DFT results

When Fe5La3O12 garnet is calculated with r²SCAN+U, the B_0 is 151 GPa.

When WBi2O6 (space group Aea2, no. 41) is calculated with r²SCAN+rVV10, the electron effective mass is 1.48 mₑ.

We ran DFT (r2SCAN) on Cu3Y2 (space group Cmcm, no. 63) and found that its B_0 is 77 GPa.

We ran the study of a defect (r²SCAN+rVV10, along one configuration coordinate) on B on the C site in MgC20N2F28 (space group P-1, no. 2) and found that its Huang–Rhys parameter S of the defect center is 3.5 and its room-temperature linewidth of the acceptor emission band is 0.617 eV.

When D019 GaTi3 (space group P63/mmc, no. 194) is calculated with DFT (r2SCAN), the B_0 is 125 GPa.

We ran DFT (r2SCAN) on Pd6LaSi4 (space group P-6m2, no. 187) and found that its elastic shear modulus is 53 GPa and its Young modulus is 144 GPa.

When K on the Pb site in beta-PbO is calculated with r²SCAN+rVV10, against HSE06's band edges, the acceptor ionisation energy (E_A − E_V) is 0.52 eV and the depth of the deepest CTL from the closest band edge is 0.52 eV.

We ran r²SCAN+rVV10 on the (0001) Ca2PI surface (space group R-3m, no. 166) and found that its E_vac − E_VBM is 5.16 eV.

We ran hybrid DFT (HSE06) on TaUO5 (space group P2221, no. 17) and found that its theoretical direct gap E_g^dir is 3.19 eV.

When LiCd2InS4 (space group Pmn21) is calculated with DFT (r2SCAN), the atomic volume is 24.1 A^3/atom.

We ran DFT (r2SCAN) on the (010) Ga3LaBaO7 surface (space group Cmm2, no. 35) and found that its surface energy σ is 1.27 J/m2.

When the (110) surface of B2 NiGa (space group Pm-3m) is calculated with RPA, on RPBE's structures, the adsorption energy of OH in the random phase approximation is 0.14 eV.

When the (301) Ir4Fe5 surface (space group I4/mmm, no. 139) is calculated with DFT (r2SCAN), the r2SCAN-calculated oxygen adsorption energy ΔE_O is -0.84 eV, the r2SCAN-calculated nitrogen adsorption energy ΔE_N is -0.47 eV and the difference in adsorption energies (N minus O) at the r²SCAN level is 0.365 eV.

When CuGeO3 (space group P21/c, no. 14) is calculated with r²SCAN+U+rVV10, the density ρ is 6.03 g/cm3 and the decomposition energy ΔE_d (compound minus competing phases) is 66 meV per atom. As measured, CuGeO3 (Pmma) has a density of 5.11 g/cm³.

We ran r²SCAN+rVV10 on YCsS2 (space group R-3m, no. 166) and found that its atomic volume is 28.7 A^3/atom.

When GaNa3S3 (space group P21/c, no. 14) is calculated with hybrid DFT (HSE06), the heat of formation is -1.15 eV/atom.